Simulation summary

[TM] cotunnite-type calcium fluoride, cerium at the calcium position (Ce_Ca), 1-in-8 replacement: net spin magnetization integrated over the cell = 1.963 μB, largest on-site spin moment = 1.540 μB
[AM05] Ti3Pd3Ge2Si [P-62m], (10-10) surface, 22.6 Å film: vacuum work function = 3.4 eV